TaIr2Cu [P4/mmm], neutral Ta on the Cu site, 32-atom supercell | GGA-PBEsol | average DOS within approximately ±0.4 eV of the Fermi level 0.428 states/eV per atom
InTe [Fm-3m], As substituting for In, 6.25% As | v2-sregTM | average DOS within approximately ±0.4 eV of the Fermi level 0.429 states/eV per atom
BaMn2PAs [I4mm] | r²SCAN (remark: doubtful: the cells may be in different spin or electronic states, so their differences needn't come from the stated change) | average DOS within approximately ±0.4 eV of the Fermi level 0.793 states/eV per atom
4H-Ag [P63/mmc], Sb substituting for Ag (site 1 of 2), 1 in 36 | GGA-PBEsol | average DOS within approximately ±0.4 eV of the Fermi level 0.283 states/eV per atom